Simulation summary

With r2SCAN+rVV10, we obtain for the reaction C (second layer) + Ge (top layer) → C (top layer) + Ge (second layer) (direct exchange between the top two layers; the two bonded atoms swap places directly, with no adatom or vacancy to help) on Ge(001) surface with a 2×1 surface unit cell and Cl termination (2.56 nm² supercell) a ZPE contribution to the activation energy of -0.02 eV and a zero-point vibrational energy (ZPVE) correction to the reaction energy of 0.01 eV.

With collision-limit rate theory on CCSD(T)//ωB97X-D3(BJ), we obtain for the gas-phase ligand exchange MoO2Br2 + Al(CH3)2Cl → MoO2BrCl + Al(CH3)2Br (remark: not checked against measurements; no saddle was found, and the real rate may be far lower) an upper bound on log10(k∞/cm³ molecule⁻¹ s⁻¹) at 100 °C of -10.5, an upper bound on log10(k∞/cm³ molecule⁻¹ s⁻¹) at 200 °C of -10.2, an upper bound on log10(k∞/cm³ molecule⁻¹ s⁻¹) at 300 °C of -10.1 and an upper bound on log10(k∞/cm³ molecule⁻¹ s⁻¹) at 400 °C of -9.9.